Computed values

[transition-state theory on HSE06-D3(BJ)//r2SCAN+rVV10 with a CCSD(T) cluster correction] Si(111), with one H on each top Si atom, reaction Si-H* + AlCl3 → Si-AlCl2* + HCl (ligand exchange on a hydrogen-ended surface), 1.15 nm² cell (remark: not checked against measurements): log10 of the gas-surface reaction rate per available site (s⁻¹) at a reactant partial pressure of 1 Torr and 100 °C = -13.0, log10 of the gas-surface reaction rate per available site (s⁻¹) at a reactant partial pressure of 1 Torr and 200 °C = -9.8, log10 of the gas-surface reaction rate per available site (s⁻¹) at a reactant partial pressure of 1 Torr and 300 °C = -7.8, log10 of the gas-surface reaction rate per available site (s⁻¹) at a reactant partial pressure of 1 Torr and 400 °C = -6.3, common logarithm of the rate coefficient in s⁻¹ for reaction from the adsorbed state at T = 100 °C = -10.7, common logarithm of the rate coefficient in s⁻¹ for reaction from the adsorbed state at T = 200 °C = -5.8
[transition-state theory on ωB97M-V//r2SCAN+rVV10 with a CCSD(T) cluster correction] amorphous SiO2 with 4.1 OH/nm², reaction O-H* + Si(nPr)Cl3 → O-Si(nPr)Cl2* + HCl (first ligand exchange), 1.45 nm² cell (remark: r2SCAN+rVV10 missed its lab check on barriers; a higher saddle may lie on the way; one patch of a glass that a learned potential made): log10 of the rate in s⁻¹ per unoccupied site for gas-phase reactant at 1 Torr crossing the barrier at 100 °C = -9.5, log10 of the rate in s⁻¹ per unoccupied site for gas-phase reactant at 1 Torr crossing the barrier at 200 °C = -7.8, log10 of the rate in s⁻¹ per unoccupied site for gas-phase reactant at 1 Torr crossing the barrier at 300 °C = -6.6, log10 of the rate in s⁻¹ per unoccupied site for gas-phase reactant at 1 Torr crossing the barrier at 400 °C = -5.8, log10 of the rate coefficient in s⁻¹ for crossing the barrier out of the adsorbed state at 100 °C = -7.3, log10 of the rate coefficient in s⁻¹ for crossing the barrier out of the adsorbed state at 200 °C = -3.3